Computed values

At the r2SCAN+rVV10 shifted to the HSE06 gap level, PbAlBrCl4 [C2/m, no. 12] shows a long-wavelength index of refraction of 1.78, a high-frequency dielectric constant of 3.18, a 589 nm refractive index of 1.83, a birefringence in the long-wavelength limit of 0.081, a birefringence at 589 nm of 0.092 and an Abbe's number of 25. At the r2SCAN+U shifted to the HSE06 gap level, lithium magnesium uranium oxide (Li3Mg2UO6) [C2/m, no. 12] shows a long-wavelength index of refraction of 1.86, a high-frequency dielectric constant of 3.46, a 589 nm refractive index of 1.89, a birefringence in the long-wavelength limit of 0.083, a birefringence at 589 nm of 0.089 and an Abbe's number of 41. At the r2SCAN+U shifted to the HSE06 gap level, lanthanum niobium vanadium oxide (LaNbVO6) [C2, no. 5] shows a long-wavelength index of refraction of 2.11, a high-frequency dielectric constant of 4.46, a 589 nm refractive index of 2.17, a birefringence in the long-wavelength limit of 0.179, a birefringence at 589 nm of 0.204 and an Abbe's number of 23. According to r2SCAN+rVV10 shifted to the HSE06 gap, C18H14BrNO2S [P-1, no. 2] has a long-wavelength index of refraction of 1.86, a high-frequency dielectric constant of 3.45, a 589 nm refractive index of 1.93, a birefringence in the long-wavelength limit of 0.440, a birefringence at 589 nm of 0.524 and an Abbe's number of 16. According to r2SCAN+rVV10 shifted to the HSE06 gap, C25H27N3O4 [P1, no. 1] has a long-wavelength index of refraction of 1.73, a high-frequency dielectric constant of 2.98, a 589 nm refractive index of 1.77, a birefringence in the long-wavelength limit of 0.197, a birefringence at 589 nm of 0.224 and an Abbe's number of 20. At the r2SCAN shifted to the HSE06 gap level, barium cerium cobalt nitride (BaCe2CoN4) [Cmcm, no. 63] shows a long-wavelength index of refraction of 3.16, a high-frequency dielectric constant of 9.97, a 589 nm refractive index of 3.83, a birefringence in the long-wavelength limit of 0.255, a birefringence at 589 nm of 0.746 and a photon energy hν at the 1 per micron onset of direct absorption of 1.52 eV. At the r2SCAN shifted to the HSE06 gap level, lithium calcium uranium selenide (Li3Ca2USe6) [C2/m, no. 12] shows a long-wavelength index of refraction of 2.41, a high-frequency dielectric constant of 5.82, a 589 nm refractive index of 2.64, a birefringence in the long-wavelength limit of 0.023, a birefringence at 589 nm of 0.021 and a photon energy hν at the 1 per micron onset of direct absorption of 2.62 eV. At the r2SCAN shifted to the HSE06 gap level, strontium manganese nitride (Sr3Mn2N4) [Pnna, no. 52] shows a long-wavelength index of refraction of 2.88, a high-frequency dielectric constant of 8.30, a 589 nm refractive index of 2.90, a birefringence in the long-wavelength limit of 0.529, a birefringence at 589 nm of 0.582 and a photon energy hν at the 1 per micron onset of direct absorption of 1.47 eV.